DFT results

Compound & System & Method & Mean bond length from In to the ligand's carboxyl O [Å] & Mean bond length from In to the ligand's alcohol OH [Å] & Mean bond length from In to water [Å] & Number of hydrogen bonds donated to the outer waters & Number of hydrogen bonds accepted from the outer waters \\
\hline
aqueous [In(C3H5O3)(H2O)4]²⁺ ion & octahedral, singlet, ligand bound by 1 alcohol OH and 1 carboxyl O, protonated at coordinated alcohol O; ligand, in any protonation state: L-lactate & B3LYP-D4/C-PCM with 12 explicit outer waters & 2.168 & 2.207 & 2.192 & 9 & 2 \\